Computed values

* Mg2FeSbO6 (R3): r2SCAN+U calculated minimum vertical gap between the valence and conduction bands 2.92 eV, calculated band gap including spin-orbit coupling 2.82 eV
* Ag7Cd3Ga9Te20 (R3): HSE06 calculated minimum vertical gap between the valence and conduction bands 1.59 eV
* LiCr(CO3)2 (R-3): r2SCAN+U calculated minimum vertical gap between the valence and conduction bands 3.44 eV
* Be2Al3BS8 (P-4): HSE06 calculated minimum vertical gap between the valence and conduction bands 3.70 eV